Calculated properties

ZnNiTcO4 (No. 1) | r2SCAN+U shifted to the HSE06 gap | index of refraction along b at a wavelength of 589 nm 2.30 | refractive index approximately perpendicular to (001) at a wavelength of 589 nm 2.51 | n (E ∥ a, λ = 589 nm) 2.69
La3SnN (Pm-3m) | r2SCAN+rVV10 | C11 148 GPa | C12 41.2 GPa | C44 41.6 GPa
Ba8In2Si (No. 12) | r2SCAN meta-GGA | C46 0.9 GPa
Rb2PtUO6 (Fm-3m) | r2SCAN with spin–orbit coupling | electronic band gap at the r2SCAN+SOC level 1.11 eV